Computed values

| crystal | space group | case | method | remark | defect formation energy [eV] |
|---|---|---|---|---|---|
| Ge3 N8 Si2 Sn1 | C2 | neutral Sn self-interstitial, supercell size: 28 atoms, reference: pure elements | DFT-PBEsol | - | 7.03 |
| rock-salt InN | Fm-3m | neutral In vacancy, 32-atom cell, In-rich | PW91 | doubtful: it includes the strain energy of another functional's geometry | 3.43 |